Simulation summary

- C<sub>5</sub>Mo<sub>2</sub>NbW<sub>2</sub> (P3m1): r²SCAN electron-phonon resistivity at 300 K 24.0 uOhm cm
- BaCa<sub>4</sub>Mg (P4/mmm): r²SCAN electron-phonon resistivity at 300 K 37.9 uOhm cm
- NiPZn (I4/mmm): PBEsol electron-phonon resistivity at 300 K 12.4 uOhm cm
- Al<sub>2</sub>Hf<sub>3</sub>Nb (P-3m1): r²SCAN electron-phonon resistivity at 300 K 97.9 uOhm cm